First-principles data

According to MACE-MPA-0 (machine-learned potential), LiMgOs2O6 (R32, #155) (remark: doubtful: the cell and its end members may not have kept one structure) has an energy of mixing from LiOsO3 and MgOsO3 in the R-3c structure of 3.443 meV/atom.